compound & space group & case & theory & remark & result \\
\hline
orthorhombic BaYCuSe3 & Cmcm & -3% (001) biaxial strain, out-of-plane dimension fixed & HSE06 hybrid DFT & - & calculated smallest direct gap 2.019 eV \\
trigonal TiMoSeTe3 & P3m1 & - & rVV10 & without LO-TO splitting & top optical phonon 278 cm⁻¹ \\